r2SCAN gives V3SnO8 (Immm) (remark: doubtful: the cell and its end members may not have kept one structure) a ΔE_mix vs. P42/mnm SnO2 and P42/mnm VO2 of 41.31 meV per atom. vdW-DF-cx predicts that SnVO4 (I41md, no. 109) (remark: doubtful: the cell and its end members may not have kept one structure) has a ΔE_mix vs. P42/mnm SnO2 and P42/mnm VO2 of 73.42 meV per atom.